Calculated properties

W (Im-3m), free-standing 1.12 nm thick (110) film, 5 atomic layers, with 7 N atoms/nm² adsorbed in an ordered layer on the top face by RPBE on rescaled r²SCAN geometries (remark: not checked against measurements) → surface binding energy per adsorbed N atom with respect to ½ N2 (negative if favourable, not ZPE-corrected) -1.36 eV